- ZrTiGe in I4/mmm: HSE density of states within about 0.2 eV of the Fermi level 0.744 states/eV per atom
- ordered Mg0.25Cd0.5Hg0.25S in Pm, -2.4% strain applied along the [001] axis: LDA theoretical smallest direct gap 0.909 eV